Computed values

According to RPBE//r²SCAN+rVV10, the reaction Hf* + 4 F* + 3 Htfac(g) → Hf vacancy + HfF(tfac)3(g) + 3 HF(g) (tfac = trifluoroacetylacetonate) at a top Hf atom (originally bonded to 6 F) on HfF4 surface with (100) orientation (surface unit cell of 1.52 nm²) (remark: r2SCAN+rVV10 missed its lab check on which materials etch) has a ΔE_rxn per atom removed (overall reaction) of 1.73 eV. According to rev-vdW-DF2//r²SCAN+rVV10, the reaction Al* + 3 F* + 2 CO(g) → Al vacancy + AlF3(CO)2(g) at a top Al atom (originally bonded to 5 F) on amorphous AlF3 (1.39 nm² cell) (remark: not checked against measurements; one site of one small amorphous model) has a ΔE_rxn per atom removed (overall reaction) of 2.70 eV. At the ωB97M-V//r²SCAN+rVV10 level, the reaction Ga* + 3 F* + 2 Hdmae(g) → Ga vacancy + GaF(dmae)2(g) + 2 HF(g) (dmae = 2-dimethylaminoethoxide) at a top Ga atom (originally bonded to 5 F) on GaF3(01-12) at its fivefold site (2.01 nm² cell) (remark: r2SCAN+rVV10 missed its lab check on which materials etch) shows a ΔE_rxn per atom removed (overall reaction) of 3.13 eV. At the HSE06-D3(BJ)//r²SCAN+rVV10 level, the reaction Hf* + 4 F* + 2 PEt3(g) → Hf vacancy + HfF4(PEt3)2(g) at a top Hf atom (originally bonded to 6 F; already out on the surface, 6.3 Å from its lattice site) on fluorinated monoclinic HfO2(-111), with 18.3 F per nm² (in a rebuilt form of the surface, 1.31 nm² cell) (remark: not checked against measurements; the surface has many rebuilt forms, and lower ones may exist; the surface is metastable, as it has a lower form) shows a ΔE_rxn per atom removed (overall reaction) of 0.54 eV. At the rev-vdW-DF2//r²SCAN+rVV10 level, the etch reaction CuCl(s) + TMEDA(g) → CuCl(TMEDA)(g) (TMEDA = tetramethylethylenediamine) of bulk CuCl crystal in F-43m (remark: only r2SCAN+rVV10 has a lab check's verdict) shows a ΔE_rxn per atom removed (overall reaction) of 0.13 eV. At the RPBE//r²SCAN+rVV10 level, the reaction Ca* + 2 F* + PMe3(g) → Ca vacancy + CaF2(PMe3)(g) at a top Ca atom (originally bonded to 7 F) on CaF2(111) (1.52 nm² cell) (remark: not checked against measurements) shows a ΔE_rxn per atom removed (overall reaction) of 4.12 eV. According to ωB97M-V//r²SCAN+rVV10, the reaction Zr* + 4 F* + Hacnac(g) → Zr vacancy + ZrF3(acnac)(g) + HF(g) (acnac = 4-iminopent-2-en-2-olate) at a top Zr atom (originally bonded to 6 F) on ZrF4(100) in the β phase (surface unit cell of 1.54 nm²) (remark: r2SCAN+rVV10 missed its lab check on which materials etch) has a ΔE_rxn per atom removed (overall reaction) of 3.29 eV. According to RPBE//r²SCAN+rVV10, the reaction Si* + 4 CH3COOH(g) → Si vacancy holding 4 H + Si(CH3COO)4(g) at a top Si atom (originally bonded to 4 O) on amorphous SiO2 with 1.4 free OH groups per square nanometre (surface unit cell of 1.45 nm²) (remark: r2SCAN+rVV10 missed its lab check on which materials etch; a state may be metastable; another Si also takes a fifth neighbour, which the equation doesn't show; one patch of a glass that a learned potential made; the site is in a strained three-membered ring; the surface is metastable, as it has a lower form) has a ΔE_rxn per atom removed (overall reaction) of -0.39 eV. At the rev-vdW-DF2//r²SCAN+rVV10 level, the etch reaction CuCl2(s) + 2 CH3SH(g) → Cu(SCH3)2(g) + 2 HCl(g) of bulk CuCl2 crystal in C2/m (remark: only r2SCAN+rVV10 has a lab check's verdict) shows a ΔE_rxn per atom removed (overall reaction) of 1.47 eV. According to r²SCAN+rVV10, the reaction Co* + 2 Cl* + HNMe2(g) → CoCl(NMe2)(g) + HCl(g) at the added Co atom (originally bonded to 4 Cl) on CoCl2(10-14) slab with one more CoCl2 unit (surface unit cell of 1.49 nm²) (remark: this method missed its lab check on which materials etch) has a ΔE_rxn per atom removed (overall reaction) of 2.25 eV. At the rev-vdW-DF2//r²SCAN+rVV10 level, the reaction Cr* + 3 F* + 3 Hacac(g) → Cr vacancy + Cr(acac)3(g) + 3 HF(g) at a top Cr atom (originally bonded to 5 F) on CrF3(01-12) at its fivefold site (1.27 nm² cell) (remark: r2SCAN+rVV10 missed its lab check on which materials etch; includes a rearrangement of the surface; its electronic state is in doubt) shows a ΔE_rxn per atom removed (overall reaction) of 2.91 eV. According to rev-vdW-DF2//r²SCAN+rVV10, the reaction Ba* + 2 F* + H(Me2amd)(g) → Ba vacancy + BaF(Me2amd)(g) + HF(g) (Me2amd = N,N'-dimethylacetamidinate) at a top Ba atom (originally bonded to 7 F) on BaF2 surface with (111) orientation (surface unit cell of 1.48 nm²) (remark: r2SCAN+rVV10 missed its lab check on which materials etch) has a ΔE_rxn per atom removed (overall reaction) of 6.14 eV. According to RPBE//r²SCAN+rVV10, the reaction Sn* + 4 F* + SiI4(g) → Sn vacancy + SnF3I(g) + SiFI3(g) at a top Sn atom (originally bonded to 5 O and 1 F) on fluorinated rutile SnO2(110), with 9.3 F per nm² (1.29 nm² cell) (remark: r2SCAN+rVV10 missed its lab check on which materials etch; sensitive to the slab's thickness) has a ΔE_rxn per atom removed (overall reaction) of 1.45 eV. According to r²SCAN+rVV10, the reaction Zn* + 2 F* + iPrOH(g) → Zn vacancy + ZnF(OiPr)(g) + HF(g) at a top Zn atom (originally bonded to 5 F) on ZnF2(110) (1.65 nm² cell) (remark: this method missed its lab check on which materials etch) has a ΔE_rxn per atom removed (overall reaction) of 4.29 eV. At the ωB97M-V//r²SCAN+rVV10 level, the reaction Al* + 3 F* + Si(CH3)3(OCH3)(g) → Al vacancy + AlF2(OCH3)(g) + SiF(CH3)3(g) at a top Al atom (originally bonded to 3 F and 3 O) on fluorinated α-Al2O3 (0001) surface with an F coverage of 10.2 nm⁻² (1.37 nm² supercell with the surface rebuilt) (remark: r2SCAN+rVV10 missed its lab check on which materials etch; the surface has many rebuilt forms, and lower ones may exist) shows a ΔE_rxn per atom removed (overall reaction) of 4.60 eV. According to rev-vdW-DF2//r²SCAN+rVV10, the reaction Mn* + 2 Cl* + 2 PF3(g) → Mn vacancy + MnCl2(PF3)2(g) at a top Mn atom (originally bonded to 5 Cl) on MnCl2(10-14) (1.58 nm² cell) (remark: not checked against measurements) has a ΔE_rxn per atom removed (overall reaction) of 1.78 eV. At the ωB97M-V//r²SCAN+rVV10 level, the etch reaction SnF4(s) + 4 C2H6(g) → Sn(C2H5)4(g) + 4 HF(g) of bulk SnF4 crystal in I4/mmm (remark: only r2SCAN+rVV10 has a lab check's verdict) shows a ΔE_rxn per atom removed (overall reaction) of 5.06 eV. At the r²SCAN+rVV10 level, the reaction Ga* + 3 HCl(g) + THF(g) → Ga vacancy holding 3 H + GaCl3(THF)(g) at a top Ga atom (originally bonded to 3 O) on Ga2O3(010) (β phase, bare surface) (surface unit cell of 1.37 nm²) (remark: not checked against measurements; the surface is metastable, as it has a lower form) shows a ΔE_rxn per atom removed (overall reaction) of -5.22 eV. According to ωB97M-V//r²SCAN+rVV10, the etch reaction SrF2(s) + iPrOH(g) → SrF(OiPr)(g) + HF(g) of bulk SrF2 crystal in Fm-3m (remark: only r2SCAN+rVV10 has a lab check's verdict) has a ΔE_rxn per atom removed (overall reaction) of 5.32 eV. At the ωB97M-V//r²SCAN+rVV10 level, the etch reaction FeF3(s) + 3 Hhfac(g) → Fe(hfac)3(g) + 3 HF(g) of bulk FeF3 crystal in R-3c (remark: only r2SCAN+rVV10 has a lab check's verdict; another spin state is close in energy) shows a ΔE_rxn per atom removed (overall reaction) of 1.28 eV. At the r²SCAN+rVV10 level, the etch reaction MgF2(s) + 2 Htfac(g) → Mg(tfac)2(g) + 2 HF(g) (tfac = trifluoroacetylacetonate) of bulk MgF2 in P42/mnm shows a ΔE_rxn per atom removed (overall reaction) of 2.68 eV. According to r²SCAN+rVV10, the reaction La* + 3 Cl* + 3 iPrOH(g) → La vacancy + La(OiPr)3(g) + 3 HCl(g) at a top La atom (originally bonded to 8 Cl) on LaCl3 surface with (10-10) orientation (surface unit cell of 1.96 nm²) (remark: this method missed its lab check on which materials etch) has a ΔE_rxn per atom removed (overall reaction) of 6.72 eV. According to ωB97M-V//r²SCAN+rVV10, the reaction Y* + 3 CH3COOH(g) → Y vacancy holding 3 H + Y(CH3COO)3(g) at a top Y atom (originally bonded to 5 O) on bare bixbyite Y2O3(111) surface (surface unit cell of 1.94 nm²) (remark: r2SCAN+rVV10 missed its lab check on which materials etch) has a ΔE_rxn per atom removed (overall reaction) of -0.95 eV. At the rev-vdW-DF2//r²SCAN+rVV10 level, the reaction Fe* + CH3COOH(g) → Fe(CH3COO)(g) + 0.5 H2(g) at the added Fe atom (originally bonded to 4 Fe) on Fe(110) with one atom added on the surface (surface unit cell of 1.44 nm²) (remark: not checked against measurements) shows a ΔE_rxn per atom removed (overall reaction) of 2.98 eV.